{"formula": "Ge2Ga2O5", "sg": "P-3m1, No. 164", "xc": "GW (G0W0@PBE)", "calculated energy band gap [eV]": 1.06}
{"formula": "HgBa2FeO4", "sg": "P4/mmm, No. 123", "xc": "DFT (PBEsol)", "enthalpy of formation [eV per atom]": -1.85}